Computed values

When the phosphorus–vacancy complex (P_Si–V_Si) in 4H-SiC (4H polytype, charge 0, spin 3/2, on the hexagonal site of Si and the quasi-cubic site of Si, about Cs symmetry, nucleus: C with 1 P at 1.75 Å and 2 Si at 1.86 Å, 3.4 Å from the atom with the most spin) is calculated with r²SCAN on HSE06 geometries, the net spin within the atom's Voronoi cell is 0.394 electrons.

We ran r²SCAN on HSE06 geometries on the zinc interstitial in Si-I (charge +1, spin 1/2, about Td symmetry, nucleus: Si with 4 Si at 2.36 Å, 7.08 Å from the atom with the most spin, mean of 4 alike) (remark: probably depends on the cell's size) and found that its net spin within the atom's Voronoi cell is 0.000 electrons.